DFT results

compound & symmetry & system & theory & remark & temperature for complete loss of chemical long-range order from an MLIP cluster expansion (CE) [K] \\
\hline
La$_{2}$ScBi$_{3}$Te$_{2}$ & No. 139 & pair: Bi Te & PET-MAD, in a cluster expansion on structures that the potential relaxed and DFT didn't & or higher & 4000 \\
Ti$_{3}$Mo$_{2}$Ga$_{3}$H & No. 193 & pair: Mo Ti & PET-OMATPES, in a cluster expansion on structures that the potential relaxed and DFT didn't & or higher & 4000 \\